[DFT (LDA)] BaCdAsF [P4/nmm]: calculated smallest direct gap = 0.839 eV
[DFT-PBE] Pb2TiMoO6 [Fm-3m]: volume = 12.8 A^3/atom